First-principles data

Formula; Space group; Case; Method; Remark; Result
IrFe5; Cmmm, #65; -; WC; -; net magnetization 2.19 μB per atom
MgZn3S2Se2; Pm; -; HSE06; -; theoretical Eg 2.93 eV
NbTaN2; P-3m1, #164; neutral Ta monovacancy, 36-atom host supercell; r2SCAN; -; average DOS within approximately ±0.4 eV of the Fermi level 0.325 states/eV per atom
Ir2Co3; I4/mmm; (110) surface, 3.7 Å film; PBEsol; -; "mean nearest-neighbour distance 2.355 Å; separation of the film's two opposite outermost atomic planes 1.724 Å; shortest interatomic distance 2.293 Å"
GaInSe2Te2; P1, #1; -; HSE06; doubtful; hole effective mass mh* harmonically averaged over directions 0.415 m0
SnPd4Ba2Sb3; C222, #21; Pd-site Pt (site 2 of 3), on 1 of 12 sublattice sites; BEEF-vdW; -; average DOS within approximately ±0.4 eV of the Fermi level 0.527 states/eV per atom
KFr3Cl4; Cmmm, #65; -; PET-MAD-S 1.6+D3(BJ) (machine-learned potential); -; bulk modulus B0 14 GPa
Ir7Fe; I4/mmm, #139; Fe-site Ru, on 1 of 4 sublattice sites; TM; doubtful: it includes the strain energy of another functional's geometry; ΔE_sub 0.14 eV
Ru2CoCu4Al; R3m; Zn substituting for Al, 1 in 4; PBEsol; -; ΔE_sub 1.04 eV
PdCo2Ti2; P4/mbm, #127; -; EAM (force field); -; "stiffness matrix element C44 72.85 GPa; isotropic Poisson ratio (VRH) 0.378; longitudinal sound velocity vl (polycrystalline) 5.044 km s⁻¹; polycrystalline transverse sound velocity 2.235 km s⁻¹; Debye temperature from elastic constants 305.2 K"
Hf2S3Se; Pm, #6; two-dimensional (2D) nanosheet, layer count 1; PET-OMat-S+D3(BJ) (machine-learned potential); -; cleaving energy 0.40 J m⁻²
Sr2Pt2Al3; C2/m; (001) surface, 12.9 Å film; HSE06; doubtful; average DOS within approximately ±0.2 eV of the Fermi level 0.275 states/eV per atom